Q: What does HSE06 give for a nearest-neighbor C_O–Zr_Si pair in α-quartz silicon(IV) oxide (charge +1, spin 1/2, about C1 symmetry, nucleus: Si with 3 O at 1.60 to 1.72 Å and 1 C at 1.82 Å, 1.82 Å from the atom with the most spin) (remark: a lower, rearranged state exists; the isotropic part lacks core polarization)?
A: The smallest-magnitude principal value of the ²⁹Si hyperfine tensor is 18.3 MHz, the median-magnitude eigenvalue of A(²⁹Si) is 28.0 MHz and the largest-magnitude principal component of A(²⁹Si) is 30.3 MHz.

Task: estimate the HSE06 result for the complex formed by Mg on the Si site and vanadium on the Si site in 4H-carborundum (4H polytype, charge 0, spin 1/2, on the hexagonal site of Si and the quasi-cubic site of Si, about C1 symmetry, nucleus: Si with 4 C at 1.85 to 1.89 Å, 1.85 Å from the atom with the most spin, the lower in isotropic coupling's size of 2 such) (remark: the isotropic part lacks core polarization).
Answer: smallest-magnitude principal value of the ²⁹Si hyperfine tensor 24.3 MHz, median-magnitude eigenvalue of A(²⁹Si) 24.5 MHz and largest-magnitude principal component of A(²⁹Si) 25.6 MHz

Q: What does HSE06 give for Ca_i in diamond cubic elemental silicon (charge 0, spin 1, about C3v symmetry, nucleus: Si with 4 Si at 2.36 Å, 7.07 Å from the atom with the most spin, mean of 6 alike) (remark: probably depends on the cell's size; rough, as it's sensitive to the k-mesh; the isotropic part lacks core polarization)?
A: The smallest-magnitude principal value of the ²⁹Si hyperfine tensor is -10.1 MHz, the median-magnitude eigenvalue of A(²⁹Si) is -10.2 MHz and the largest-magnitude principal component of A(²⁹Si) is -10.4 MHz.